Simulation summary

Compound & System & Method & Remark & Result \\
\hline
Si3N4 on (001) silicon & N atom (bonded to 3 Si at 1.74 to 1.79 Å; 2.7 Å from the defect's centre; 0.4 Å into the Si from the interface) at an N vacancy with added 2 F (charge 0; spin moment 1 μB; at the interface) in a stack & PBEsol ΔSCF on HSE06 geometries & atoms' shifts narrowly missed their lab check; one small model of the interface; the mean of any spin-split line & N 1s binding energy shift with respect to the same atom without the defect 0.00 eV \\
surface-hydroxylated m-HfO2(001) (7.6 OH_br/nm²) & N atom (bonded to 2 H and N, and to Hf of the surface; donating an H bond to O) of intact adsorbed N2H4, areal coverage of 0.95 per square nanometer & PBEsol ΔSCF on r2SCAN+rVV10 geometries & not checked against measurements & ΔBE(N 1s) vs. N bonded to 2 H and N in N2H4(g) -0.29 eV \\